Simulation summary

Calculations on Sr2AgPdNi7Au [P-6m2] with r2SCAN meta-GGA yield a calculated density of 8.568 g/cm3, a ⟨dNN⟩ of 2.592 Å, a unit cell dimension a of 5.204 Å, a lattice constant c of 8.241 Å, an average distance d_avg from Au to the 6 nearest atoms of 2.568 Å and an average distance d_avg from Ni to the 6 nearest atoms of 2.535 Å.